Computed values

orthorhombic CsCuZrS3 (space group Cmcm) | DFT (PBE) | formation energy from the elements: -1.29 eV per atom
triclinic TlSbS2 | PBE0 (remark: of the electrons alone, at long wavelengths) | index of refraction: 2.70 | birefringence magnitude: 0.593